HSEsol run on SrCaPb2TeSe2S (space group Pm) (remark: doubtful: it includes the strain energy of another functional's geometry) finished: energy of mixing from SrCaPb2TeS3 and SrCaPb2TeSe3 in the Pm structure = -12.53 meV/atom